| Crystal | Symmetry | Case | Theory | Remark | Result |
|---|---|---|---|---|---|
| zinc-blende InP | F-43m | Se on P's site next to a vacancy of In | HSE06 | Se_P–v_In can rearrange into a lower defect; v_In can rearrange into a lower defect | E_b (positive means attraction) for Fermi level in the middle of the gap 1.17 eV; E_b (positive means attraction) for Fermi level at the conduction band minimum 1.43 eV |
| Ge0.867Zn0.133Te | No. 160 | random substitutional alloy | r2SCAN+rVV10 | - | formation energy from the elements -0.07 eV atom⁻¹ |